Calculated properties

formula	symmetry	theory	result
orthorhombic Y7Rh2S2	Imm2, no. 44	DFT-r2SCAN	electron occupation of the 4d subshell per yttrium atom 2.0; EF-referenced center of mass of the occupied Y 4d partial DOS -1.93 eV; electron occupation of the 4d subshell per rhodium atom 8.4; EF-referenced center of mass of the occupied Rh 4d partial DOS -2.64 eV; electron occupation of the 3p subshell per sulfur atom 4.7; EF-referenced center of mass of the occupied S 3p partial DOS -4.89 eV
monoclinic Fr2GaAlSe4	C2, no. 5	r2SCAN+rVV10	electron occupation of the 4s subshell per gallium atom 1.0; barycentre of the filled part of the Ga 4s band referenced to the valence band edge Ev -6.62 eV; electron occupation of the 4p subshell per gallium atom 1.8; electron occupation of the 3p subshell per aluminum atom 1.7; electron occupation of the 4p subshell per selenium atom 4.8; barycentre of the filled part of the Se 4p band referenced to the valence band edge Ev -1.56 eV
cubic FeNiAl2	Fm-3m, no. 225	DFT-r2SCAN	electron occupation of the 3d subshell per iron atom 7.1; EF-referenced center of mass of the occupied Fe 3d partial DOS -1.63 eV; electron occupation of the 3d subshell per nickel atom 8.9; EF-referenced center of mass of the occupied Ni 3d partial DOS -2.40 eV; electron occupation of the 3p subshell per aluminum atom 2.4; EF-referenced center of mass of the occupied Al 3p partial DOS -4.22 eV
orthorhombic ZrTi2Al	Cmcm, no. 63	DFT-r2SCAN	electron occupation of the 4d subshell per zirconium atom 3.3; EF-referenced center of mass of the occupied Zr 4d partial DOS -1.55 eV; electron occupation of the 3d subshell per titanium atom 2.9; EF-referenced center of mass of the occupied Ti 3d partial DOS -1.19 eV; electron occupation of the 3p subshell per aluminum atom 2.5; EF-referenced center of mass of the occupied Al 3p partial DOS -2.32 eV